Calculated properties

We ran BEEF-vdW on Sb substituting for Te (next to 2 Nb and 1 V) in a sheet of Nb3VTe8 (4.17% Sb) (remark: not the ground state) and found that its work function Φ is 4.95 eV.